Simulation summary

crystal, space group, theory, modulus of rigidity (G) [GPa], Young's modulus E [GPa], Poisson coefficient, calculated density [g/cm^3], bulk modulus of elasticity [GPa], universal anisotropic index
Pd6Ca2Ge, C2/m, r2SCAN meta-GGA, 36.1, 97.9, 0.36, 8.11, 113, 0.37
CaFeRuGe2, I-4m2, r2SCAN meta-GGA, 55.8, 143, 0.28, 6.53, 106, 0.12
Al2Pt3Ti, Pmmm, r2SCAN meta-GGA, 80.7, 214, 0.33, 12.8, 203, 0.60
Cr2La2Si2N, C2/m, r2SCAN meta-GGA, 66.2, 161, 0.22, 5.76, 95.1, 0.32